First-principles data

gaseous GeH3(iPr) (name: isopropylgermane) was studied in G0W0@ωB97X-D3(BJ)//ωB97X-D3(BJ), where its ionization energy of occupied level 7, counted from the highest, degenerate levels grouped equals 15.0 eV, its ionization energy of occupied level 8, counted from the highest, degenerate levels grouped equals 15.7 eV, its ionization energy of occupied level 9, counted from the highest, degenerate levels grouped equals 17.9 eV and its ionization energy of occupied level 10, counted from the highest, degenerate levels grouped equals 19.7 eV.
gaseous Pt(MeCp) (name: (methylcyclopentadienyl)platinum) was studied in G0W0@ωB97X-D3(BJ)//ωB97X-D3(BJ) (remark: not checked against measurements), where its ionization energy of occupied level 7, counted from the highest, degenerate levels grouped equals 9.3 eV, its ionization energy of occupied level 8, counted from the highest, degenerate levels grouped equals 9.5 eV, its ionization energy of occupied level 9, counted from the highest, degenerate levels grouped equals 10.4 eV, its ionization energy of occupied level 10, counted from the highest, degenerate levels grouped equals 12.0 eV, its ionization energy of occupied level 11, counted from the highest, degenerate levels grouped equals 12.4 eV and its ionization energy of occupied level 12, counted from the highest, degenerate levels grouped equals 12.9 eV.